vdW-DF2 gives a (110)-oriented surface of Ni4Zn (I4/m) (7.8 Å slab) a magnetization M of 0.32 μB/atom. HSE gives a (11-20)-oriented surface of MgHgZn2Te4 (P3m1) (6.6 Å slab) an electron affinity (EA) of 3.32 eV. vdW-DF3-opt1 predicts that a (11-20)-oriented surface of BeCdHgS3 (P3m1) (7.8 Å slab) has an electron affinity (EA) of 4.49 eV. HSE06+D3(BJ) gives Ta3NbS8 (R-3m) a DOS near E_F (about ±0.4 eV) of 0.403 states/eV per atom. vdW-DF3-opt2 gives a neutral Cu vacancy in Ba2Cu2HfS5 (C2/m) (30-atom cell, from the pure elements) (remark: doubtful: it includes the strain energy of another functional's geometry) an E_f of 0.85 eV. PBEsol+D3(BJ) predicts that a (100)-oriented surface of CuIn2AsTe2 (I-4m2) (8.7 Å slab) (remark: doubtful: it includes the strain energy of another functional's geometry) has a γ_surf of 0.74 J/m^2. HISS gives LaZrNi2Ge2 (P-3m1) a DOS near E_F (about ±0.2 eV) of 0.315 states/eV per atom. GGA-PBEsol gives a (10-10)-oriented surface of TaRu5 (P-62m) (4.1 Å slab) an E_vac − E_F of 4.57 eV.